Within HSE06, a vacancy of O next to a vacancy of O in monoclinic HfO2 (P21/c) is found to have a transition level ε(3-/2-) measured from the VBM of 5.61 eV and a transition level ε(3-/2-) measured down from the CBM of 0.08 eV.
The (101) face of CaRh2Si2 (I4/mmm, tetragonal) (Rh termination above Si) was studied in r²SCAN, where its work function φ equals 4.88 eV.